DFT results

compound	symmetry	case	method	mean atomic volume [Å^3/atom]
Ga$_2$B$_2$N$_3$As	Pmm2, #25	at 3 GPa	rVV10	13.6